Calculated properties

AgSe [F-43m], (110) surface, 10.5 Å film
functional: GGA-PBEsol
work function φ: 5.86 eV

Sc2InN3 (10-10) [P-3m1], 5.6 Å film
functional: GGA-PBE
work function φ: 2.15 eV

Ru2ZnSi (110) [P4/mmm], 6.2 Å film
functional: GGA-PBEsol
work function φ: 4.86 eV

fcc Cu (110), 9.0 Å film
functional: GGA-PBE
work function φ: 4.35 eV
experimental value: work function = 4.5 eV (single crystal, (110) face, angle-resolved photoemission)